Calculated properties

With r2SCAN+rVV10, we obtain for the reaction Si-C + CH3OH → Si-OCH3 + H-C of one molecule with one Si-C bond in H-free a-SiO_xC_y with 9 at.% C (cell composition Si42C10O64) (at one 1.92 Å bond picked as typical, with the attacked Si bonded to 2 O and 2 C, and the leaving C to 4 Si at angles of 100°, 110° and 113° to the bond) (remark: this method missed its lab check on reaction energies; the glass is a bond-switching model) a reaction Gibbs energy at 25 °C and 1 bar partial pressure of each gas of 2.46 eV, a reaction Gibbs energy at 400 °C and 1 bar partial pressure of each gas of 3.23 eV and a reaction Gibbs energy at 900 °C and 1 bar partial pressure of each gas of 4.21 eV.